First-principles data

crystal	symmetry	functional	remark	energy of mixing from Ag2TeBr6 and Li2TeBr6 in the R-3 structure [meV/atom]
LiAgTeBr6	No. 146	r2SCANh	doubtful: it includes the strain energy of another functional's geometry	1.951